| Crystal | Space group | Case | Theory | Remark | ⁷³Ge hyperfine principal value A1 (ordered by increasing magnitude) [MHz] | ⁷³Ge principal hyperfine coupling constant of intermediate magnitude [MHz] | ⁷³Ge A-tensor eigenvalue of largest magnitude [MHz] |
|---|---|---|---|---|---|---|---|
| Ge-I | - | complex formed by a substitutional gallium atom and a substitutional nitrogen atom (GaGe–NGe), at the measured lattice, charge -1, spin 1/2, about C3v symmetry, nucleus: Ge with 4 Ge at 2.45 to 2.46 Å, 8.27 Å from the atom with the most spin, mean of 6 alike | hybrid DFT (HSE06) | the cell is far too small for this state; sensitive to the k-mesh; the isotropic part lacks core polarization | -12.3 | -12.5 | -13.2 |
| alpha-quartz GeO2 | - | complex formed by hafnium substituting for germanium and hafnium substituting for germanium (HfGe–HfGe), charge +1, spin 1/2, about C1 symmetry, nucleus: Ge with 4 O at 1.72 to 1.75 Å, 3.68 Å from the atom with the most spin | hybrid DFT (HSE06) | a lower, rearranged state exists; the isotropic part lacks core polarization | 2.08 | 2.33 | 2.42 |
| monoclinic ZrO2 | P21/c | C on O's site next to Ge on Zr's site, charge +1, spin 1/2, on the O site with 4 Zr at a mean 2.21 Å, about C1 symmetry, nucleus: Ge with 3 O at 1.78 to 1.81 Å and 1 C at 1.90 Å, part of the defect, 1.9 Å from the atom with the most spin | hybrid DFT (HSE06) | this charge is never the stable one; the isotropic part lacks core polarization | 26.3 | 29.7 | 31.1 |
| wurtzite AlN | P63mc | complex formed by calcium substituting for aluminum and germanium substituting for aluminum (CaAl–GeAl), charge +1, spin 1/2, about C1 symmetry, nucleus: Ge with 4 N at 1.81 to 1.88 Å, part of the defect, 5.25 Å from the atom with the most spin | hybrid DFT (HSE06) | the isotropic part lacks core polarization | -0.25 | -0.26 | -0.38 |
| bixbyite In2O3 | Ia-3 | Ge on In's site next to Zn on In's site, charge +1, spin 1/2, on the In site with 6 O at a mean 2.18 Å and the In site with 6 O at a mean 2.19 Å, about C1 symmetry, nucleus: Ge with 6 O at 1.89 to 1.98 Å, part of the defect, 5.23 Å from the atom with the most spin | hybrid DFT (HSE06) | a lower, rearranged state exists; the isotropic part lacks core polarization | 0.16 | 0.23 | 0.25 |